DFT results

[GGA-PBEsol] ordered Al0.5In0.5GaNAs (Pm), +4.5% biaxial strain parallel to (001): density of electronic states g(E) within roughly 0.2 eV on either side of the Fermi level = 0.026 states/eV per atom, E(ε) − E(0) = 40.26 meV per atom, average in-plane stress (tensile positive) = 7.989 GPa